compound	symmetry	method	enthalpy of formation [eV atom⁻¹]	measured
HoH2	Fm-3m	DFT (r2SCAN)	-0.80	formation enthalpy = -226 kJ/mol, or -0.781 eV/atom
Ho4O5Br2	P-4m2	r2SCAN+D4	-3.51	-
CdCl (cadmium monochloride)	C2/m	r2SCAN+rVV10	-1.01	-
AgGaSiSe4	P1	DFT (r2SCAN)	-0.52	-
HgZrTe	P4/nmm	r2SCAN+rVV10	-0.57	-
KLiS	P4/nmm	DFT (r2SCAN)	-1.43	-
Li3MoF6	R32	r2SCAN+U	-2.93	-
La4GeBr5	C2/m	r2SCAN+rVV10	-1.83	-
SrRh2Bi2	I4/mmm	DFT (r2SCAN)	-0.42	-
K2Na4Te5	Immm	DFT (r2SCAN)	-0.93	-
SrCu4P2	R-3m	DFT (r2SCAN)	-0.47	-
CsAgTe	P-6m2	r2SCAN+rVV10	-0.77	-